Within PBEsol on HSE06 geometries, a nearest-neighbor In_{Ga}–Mn_{Ga} pair in GaN (gallium mononitride) (charge 0, spin 2, about Cs symmetry, nucleus: Ga with 4 N at 1.93 to 1.96 Å, 3.23 Å from the atom with the most spin, mean of 2 alike) is found to have a C_Q(⁶⁹Ga) of -6.51 MHz and a ∫(ρ↑ − ρ↓) dV over the atom's Voronoi cell of 0.015 electrons.
A nearest-neighbor Ag_{Zn}–Li_{i} pair in ZnO (zinc monoxide) (minimum-energy configuration at every charge state) was studied in DD-r2SCAN (remark: not checked against measurements), where its minimum principal component of the elastic dipole tensor, charge state +1, Fermi level at the valence band maximum (positive for expansion) equals 8.2 eV, its P_2 (principal elastic dipole components ordered P_1 ≤ P_2 ≤ P_3, positive = expansive), q = +1, E_F = E_VBM equals 12.0 eV and its P_max(q = +1, E_F = E_VBM), largest eigenvalue of the elastic dipole tensor (positive = expansion) equals 14.0 eV.
Within LAK on r2SCAN geometries, an O atom (bonded to 1 In, 1 Ga and 2 Zn at 1.86 to 2.18 Å) in In-Ga-Zn oxide (amorphous, 1:3:6 metal atomic ratio) (defect-free, melt-quenched sample 7) (remark: such values missed their lab check; a learned potential made the glass) is found to have a ¹⁷O quadrupole coupling C_Q (eQV_zz/h) of 2.48 MHz.
An O atom (bonded to 2 Ga and 1 Zn; 3.46 Å from the defect) at interstitial H (charge -1; as a hydroxyl; nearest metals Zn at 2.4 Å, Zn at 2.5 Å, Ga at 2.6 Å, Zn at 2.7 Å and Ga at 2.9 Å) in a-Ga-Zn-O (cation ratio Ga:Zn = 1:1) was studied in DFT-r2SCAN (remark: not checked against measurements; a learned potential made the glass; metals trap two of the electrons; without the cell's charged background, about 0.2 eV higher per unit of positive charge; with the core hole its sign may differ), where its O 1s binding energy shift without final-state effects, relative to the O average in the defect-free film equals 0.64 eV and its initial-state O 1s core-level shift (CLS) from the same atom's binding energy in the pristine structure equals 0.16 eV.